Simulation summary

## GaAs, arsenic–magnesium defect pair (As(Ga)–Mg(Ga)), charge -1, atom: As with 3 Ga at 2.41 to 2.42 Å and 1 Mg at 2.53 Å, 2.5 Å from the defect
HSE06 ΔSCF on r²SCAN geometries results
remark: such values missed their lab check; one k-point can split like atoms by about 0.3 eV
binding-energy shift of the As 3d photoemission peak from its position in the defect-free material: -0.64 eV

## CuAu-I ordered In₀.₅Ga₀.₅As, gallium-site cadmium, In and Ga in alternate (001) planes (the real alloy is mostly random), charge -1, atom: As with 1 Ga at 2.42 Å, 2 In at 2.59 Å and 1 Cd at 2.62 Å, 2.6 Å from the defect
PBEsol ΔSCF on r²SCAN geometries results
remark: such values missed their lab check; one k-point can split like atoms by about 0.3 eV
binding-energy shift of the As 3d photoemission peak from its position in the defect-free material: -0.48 eV

## As-terminated GaAs(001) capped with Al₂O₃, As atom (bonded to 1 As at 2.52 Å and 2 Ga at 2.52 to 2.55 Å; 1.5 Å from the defect's centre; 0.8 Å into the GaAs from the interface) at an As dangling bond (backed by two Ga) with added Cl (charge 0; 0.5 Å into the GaAs from the interface) in a stack
r²SCAN ΔSCF on HSE06 geometries results
remark: atoms' shifts narrowly missed their lab check; one small model of the interface; the passivant doesn't stay bonded at the defect; the defect has rebonded away from its first site
ΔBE(As 3d) vs. the interior average of defect-free GaAs: 0.22 eV